Simulation summary

- tetragonal ZrOS (P4/nmm): HSE06+D3 computed bandgap 1.47 eV
- Zr₃S (P4₂/n): r2SCAN computed bandgap 0.00 eV
- HgCu₂PbSeS₃ (Cm): r2SCAN magnetic moment 0.00 μB/atom
- As₄S₄ (C2/c), (100) surface plane: r²SCAN+rVV10 surface formation energy 0.17 J m⁻²
- Sn₂Be₂AsP₃ (C2): the study of doping limits (r²SCAN, against HSE06's band edges) n-type Fermi-level limit below EC 0.11 eV, p-type Fermi level limit above Ev -0.17 eV
- MoLa₂N₃ (Immm), (001) surface plane: r2SCAN energy of oxygen adsorption with the regularized-restored SCAN (r²SCAN) functional -1.01 eV, energy of nitrogen adsorption with the regularized-restored SCAN (r²SCAN) functional -0.21 eV, E_ads(N) − E_ads(O) (r2SCAN) 0.801 eV
- Sn₈Cd₇Cu₁₆SrS₃₂ (I4̄2m): r²SCANh magnetic moment 0.00 μB/atom
- GaZr₂N (P6₃/mmc): r2SCAN volume per atom 16.1 Å³/atom